DFT results

PBEsol run on single ruthenium adatom on Cu(100) whose surface layer is a quarter Ti (remark: the adatom is metastable, as it's lower once it enters or rearranges the surface; the added element's arrangement is assumed) finished: energy change on swapping places with a surface atom = -1.170 eV